{"compound": "near-interface Ga vacancy with added H in an amorphous SiO2/amorphous InGaZnO4 stack", "system": "distance from interface 1 into the amorphous InGaZnO4: 2.6 Å", "method": "HISS", "remark": "one site in one model; a metastable level in HSE06; includes a wider rearrangement of the stack; the same calculation in HSE06 missed its lab check", "0/-1 trap level above the valence band edge of amorphous InGaZnO4 [eV]": 2.04, "-1/-2 trap level above the valence band edge of amorphous InGaZnO4 [eV]": 1.80}